| Compound | Space group | Functional | Remark | Result |
|---|---|---|---|---|
| MgCd3Ti4N8 | P1 | r2SCAN meta-GGA | - | hole mass (harmonic mean over directions) 1.244 m_e |
| FrH₅Rb₄ | Immm | DFT (PBEsol) | doubtful | hole mass (harmonic mean over directions) 0.724 m_e |
| NaLiRaSnSe4 | I-4 | MS-PBEl | - | hole mass (harmonic mean over directions) 1.281 m_e; energy of mixing from Li2RaSnSe4 and Na2RaSnSe4 in the I-42m structure -8.527 meV/atom |
| BeS₃TeZn₃ | R3m | DFT (PBEsol) | - | hole mass (harmonic mean over directions) 0.379 m_e; shear modulus (Hill average) 34.95 GPa; Young's modulus (Hill average) 90.26 GPa; highest zone-centre vibration of the computed cell 506.4 cm⁻¹; energy of mixing from BeZn3Te4 and BeZn3S4 in the P-43m structure 57.41 meV/atom; Poisson's ratio (Hill average) 0.291 |